DFT results

Within PBEsol, a substitutional C impurity at the Ge site in zinc-blende GeSi (ordered structure, neutral charge state) is found to have a shortest C–Si distance around C (×4) of 2.02 angstrom and a force constant k of the C–Si stretch (4 nearest Si atoms) of 5.0 eV/Å².